First-principles data

Q: What does DFT-PBEsol give for Ge13C in I-4m2?
A: The ΔHf is 0.19 eV per atom.